Calculated properties

Calculations on the reaction O-InMe2* + O3 → O-InMe(OOOMe)* (oxidant's insertion; following O-H* + InMe3 → O-InMe2* + CH4; the grafted In is bonded to one O and one OH of the surface) on bixbyite-structure In2O3(111) surface hydroxylated with 3.4 bridge-bonded OH per nm² (in-plane supercell area 1.78 nm²) with RPBE//r2SCAN+rVV10 (remark: not checked against measurements; the surface has already gained unpaired spins) yield a binding energy before reaction (negative if bound) of -0.15 eV.
Calculations on B solute at the Ru(0001)∥BLG coincidence-lattice interface (solute coverage of one atom per 0.82 nm², surface unit cells matched 13:16, relative rotation 13.9°, -1% and -1% strain on graphene) with RPBE+D4 (remark: not checked against measurements; an idealized interface, with no sites tried inside the graphene; its dispersion energy is unsure; its electronic state is unsure) yield a minimum segregation energy over all sites, relative to an interstitial site in bulk Ru (negative if bound) of -0.34 eV.
With G0W0@ωB97X-D3(BJ)//ωB97X-D3(BJ), we obtain for gaseous BCl2(NSi2H6) (name: dichloro(disilylamino)borane) an ionization energy of occupied level 13, counted from the highest, degenerate levels grouped of 18.7 eV and an ionization energy of occupied level 14, counted from the highest, degenerate levels grouped of 19.0 eV.
Calculations on the band of the bend of OH bonded to Si (mixed with the Si-O stretch of OH bonded to Si; motion of the slab's own bonds; one mode per cell) at the reacting site before the step O-H* + SiH3(NiPr2) → O-SiH3* + HNiPr2 on α-cristobalite SiO2(101) with 4.9 single silanols per nm² (1.6 nm² cell) with PBEsol (remark: such values missed their lab check in r2SCAN+rVV10) yield a band position (harmonic approximation) of 991 cm⁻¹.
With binary-encounter-Bethe (BEB) theory on Hartree-Fock orbitals with an ωB97M-V threshold, we obtain for gaseous MgCp(SiMe3) (name: (cyclopentadienyl)(trimethylsilyl)magnesium) (remark: not checked against measurements) an electron energy at the peak of the ionisation cross section of 67 eV.
Calculations on copper dialuminide (I4/mcm) (C16 phase, under uniaxial tensile stress along [100]) with r2SCAN yield an elastic modulus E in the small-strain limit of 161 GPa.
Calculations on monoclinic (P21/c) ZrO2 with La on 6.25% of the cation sites and Cl on 3.12% of the anion sites (stress-free, one quasi-random Zr30La2O62Cl2 cell) with HSE06 on r2SCAN+rVV10 geometries (remark: not checked against measurements) yield an energy relative to the polar orthorhombic Pca2_1 phase of -53.7 meV per formula unit.
With DD-r2SCAN, we obtain for a N-for-O substitution in o-hafnium dioxide (Pca2_1) (O site with 4 Hf ligands, mean bond length 2.18 Å, net spin moment 0 μB when the charge is +5 and 1 μB when it is +4, metastable geometry at charge +4) (remark: it has rearranged away from the named sites; one charge is never the lowest (negative U); an unsure charge correction; a lower structure may be missing) a charge-state transition level (5+/4+) referenced to the VBM of 4.23 eV and a charge-state transition level (5+/4+) under the CBM of 2.64 eV.
Calculations on a freestanding (100) thin film (t = 0.98 nm) of triniobium aluminide (Pm-3n) (slab of 7 atomic layers ending in aluminum/niobium planes on both sides) with PBEsol on rescaled r2SCAN geometries (remark: not checked against measurements) yield an E − E_bulk per atom (0 K, μ of excess atoms set to that of metallic Al) of 0.467 eV/atom and a surface energy per nominal area at 0 K (excess atoms referenced to Al metal) of 2.11 J/m².
Calculations on Cd on Si's site in 4H-SiC (P63mc) (4H polytype, charge -2, on the Si site with 4 C at 1.88 to 1.89 Å, atom: Si with 4 C at 1.81 to 1.91 Å, 3.1 Å from the defect) with r2SCAN ΔSCF (remark: such values missed their lab check; the frozen core may make Si's shifts 10 to 20% too large) yield a Si 2p core-level shift relative to the same site in the perfect crystal of -0.99 eV, a Si 2p core-level shift with respect to the site-averaged pristine bulk value of -0.98 eV, an initial-state contribution to the Si 2p core-level shift relative to the same site in the perfect crystal of -0.99 eV and a core-hole screening component of the silicon 2p XPS chemical shift vs. the same crystallographic site in the defect-free crystal of 0.00 eV.
Calculations on a 5-atom tantalum nucleus on the surface of monolayer MoSe2 (non-reacted adsorption configuration) with r2SCAN+rVV10 (remark: this method missed its lab check; a larger cell may hold a lower, longer shape; rests on an intact structure that is metastable against reacting with the surface; the flat form isn't level) yield a relative energy of the upright or heaped isomer with respect to the flat-lying isomer of -1.84 eV.
Calculations on a free-standing 1.03 nm diameter [100] nanowire of ZrN (Fm-3m) (32 atoms per repeat, as Zr16N16, 300 K, current along the wire) with RPBE on rescaled r2SCAN geometries (remark: not checked against measurements) yield a conductance in the ballistic limit of 10.2 G₀, a ballistic conductance per unit cross-sectional area of 0.928 ×10¹⁵ S/m², a per-area ballistic conductance ratio (G/A)/(G/A)_bulk of 0.901 and an electrical conductivity normalized to the bulk value for the same constant relaxation time of 0.555.